DFT results

gaseous VEt3(OH), name: triethyl(hydroxo)vanadium | ωB97M-V//ωB97X-D3(BJ) | vanadium 3d content of the orbital vacated by vertical electron removal 90 % | root-mean-square (RMS) radius of the orbital from which the electron is removed in vertical ionization 1.1 angstrom